First-principles data

Calculations on the (110) surface of Ti4RuPd (P4/mmm) (6.5 Å film) with r²SCAN yield a γ_surf of 2.24 J m-2.

With PBEsol, we obtain for the (001) face of tetragonal CrHf2N3 (I4/mmm, no. 139) (t_film = 13.1 Å) a γ_surf of 1.08 J m-2.

With vdW-DF3-opt2, we obtain for the (110) surface of Cs2KRhF6 (Fm-3m) (12.7 Å film) (remark: doubtful: it includes the strain energy of another functional's geometry) a γ_surf of 0.47 J m-2.

Calculations on the (010) face of monoclinic WRb2F4Cl2 (C2/m, no. 12) (t_film = 12.3 Å) with r²SCAN yield a γ_surf of 0.32 J m-2.

With LAK, we obtain for the (010) face of orthorhombic Sn4OF6 (P212121, no. 19) (t_film = 10.7 Å) (remark: doubtful: it includes the strain energy of another functional's geometry) a γ_surf of 0.16 J m-2.

With LDA, we obtain for the (100) face of orthorhombic CdMg2S2Se (Cmc21, no. 36) (t_film = 6.2 Å) (remark: doubtful: it includes the strain energy of another functional's geometry) a γ_surf of 0.68 J m-2.

Calculations on the (101) face of MoSi2-type AlAu2 (I4/mmm, no. 139) (t_film = 15.6 Å) with HISS (remark: doubtful: it includes the strain energy of another functional's geometry) yield a γ_surf of 1.29 J m-2.

With HSE06, we obtain for the (001) face of orthorhombic Mo8W3Ta (Immm, no. 71) (t_film = 4.7 Å) (remark: doubtful: it includes the strain energy of another functional's geometry) a γ_surf of 4.07 J m-2.

Calculations on the (110) face of cubic InPdPtSc (F-43m, no. 216) (t_film = 6.9 Å) with HISS+SOC (remark: doubtful: it includes the strain energy of another functional's geometry) yield a γ_surf of 1.31 J m-2.

With optPBE-vdW, we obtain for the (010) face of orthorhombic AlZn5Y6 (Cmmm, no. 65) (t_film = 22.5 Å) (remark: doubtful: it includes the strain energy of another functional's geometry) a γ_surf of 1.11 J m-2.

With r²SCAN, we obtain for the (11-20) face of hexagonal In2ZnIr (P63/mmc, no. 194) (t_film = 11.1 Å) a γ_surf of 1.07 J m-2.

Calculations on the (100) face of orthorhombic ZrHfAs2S2 (Imm2, no. 44) (t_film = 3.6 Å) with optB88-vdW (remark: doubtful: it includes the strain energy of another functional's geometry) yield a γ_surf of 1.13 J m-2.

Calculations on the (100) surface of TbRh2B2C (I4/mmm) (7.5 Å film) with PET-OMat-S (machine-learned potential) yield a γ_surf of 1.70 J m-2.

Calculations on the (100) face of tetragonal Ac2SrS2H4 (I4/mmm, no. 139) (t_film = 8.3 Å) with vdW-DF-cx (remark: doubtful: it includes the strain energy of another functional's geometry) yield a γ_surf of 1.00 J m-2.

Calculations on the (110) surface of TiNb2CN2 (I4/mmm) (4.3 Å film) with rev-vdW-DF2 (remark: doubtful: it includes the strain energy of another functional's geometry) yield a γ_surf of 1.71 J m-2.

Calculations on the (001) face of orthorhombic Sc3SeS2 (Immm, no. 71) (t_film = 16.7 Å) with HSE06 (remark: doubtful: it includes the strain energy of another functional's geometry) yield a γ_surf of 1.23 J m-2.

Calculations on the (10-10) face of rhombohedral CuPt3 (R-3m, no. 166) (t_film = 3.9 Å) with N12 (remark: doubtful: it includes the strain energy of another functional's geometry) yield a γ_surf of 1.92 J m-2.

With GAM, we obtain for the (100) face of tetragonal ZnAgPS4 (I-4, no. 82) (t_film = 14.2 Å) (remark: doubtful: it includes the strain energy of another functional's geometry) a γ_surf of 0.24 J m-2.

With r2SCAN+SOC, we obtain for the (11-20) face of hexagonal IrTiGe (P-6m2, no. 187) (t_film = 6.4 Å) (remark: doubtful: it includes the strain energy of another functional's geometry) a γ_surf of 2.01 J m-2.

Calculations on the (11-20) face of rhombohedral Pd2BaGe (R-3m, no. 166) (t_film = 6.5 Å) with PET-OMAD-S (machine-learned potential) yield a γ_surf of 0.85 J m-2.

Calculations on the (010) surface of FeAsTe (P21/c) (12.1 Å film) with HSE06 yield a γ_surf of 1.04 J m-2.

Calculations on the (110) face of tetragonal Ga5AgMg4 (P4/mmm, no. 123) (t_film = 6.3 Å) with PET-MAD-S 1.6 (machine-learned potential) yield a γ_surf of 0.71 J m-2.

Calculations on the (110) face of cubic AlZnAuSc (F-43m, no. 216) (t_film = 9.1 Å) with r2SCAN+D3(BJ)-ATM+SOC yield a γ_surf of 1.31 J m-2.

Calculations on the (100) surface of CaTiF6 (C2/m) (12.3 Å film) with PBEsol yield a γ_surf of 0.29 J m-2.